- orthorhombic MnTe (manganese telluride) (Pnma): r²SCAN+rVV10 largest atomic moment 4.28 μB, magnetisation 0.00 T, lead of parallel spins over the best other order -195.9 meV per magnetic atom [measured: MnTe (NiAs type, P63/mmc): ordered moment = 5 μB (for Mn)]
- monoclinic AuSBr (P21/c): HSE06 theoretical band gap 1.60 eV
- orthorhombic Co2VTaAs2 (Pmn21): r2SCAN density 10.40 g/cm³, cohesive energy 5.03 eV/atom, states at Fermi level 0.469 per eV per atom
- cubic Cr2FeSe4 (Fd-3m): r2SCAN magnetisation 0.16 T, size of the spin polarisation at Fermi level 100 %, lead of parallel spins over the best other order -22 meV per magnetic atom
- rhombohedral CaMnC2O6 (R-3), start: r²SCAN: spin-polarised G0W0 from r²SCAN margin from the conduction edge up to the lowest empty d level by G0W0 from r2SCAN 0.00 eV
- trigonal MgYB (P-3m1): r2SCAN net magnetic moment 0.14 μB per atom
- NaAlSiS4 (I-4): PBE net magnetic moment 0.00 μB per atom
- cubic RhMgLiSi (F-43m): r2SCAN net magnetic moment 0.00 μB per atom
- tetragonal BaTe2 (barium ditelluride) (I4/mcm): PBE net magnetic moment 0.00 μB per atom
- tetragonal CuCaF4 (I4/mcm): r2SCAN theoretical least direct gap 2.39 eV
- monoclinic AuHg2S2F (C2): an optimally tuned hybrid (PBE-based, with a spin-orbit correction) theoretical excess of the least direct gap over the band gap, by the optimally tuned hybrid 0.09 eV
- trigonal MoV2I6 (P-31m): r²SCAN+U+rVV10 largest atomic moment 2.68 μB, magnetisation 0.00 T, lead of parallel spins over the best other order -5.5 meV per magnetic atom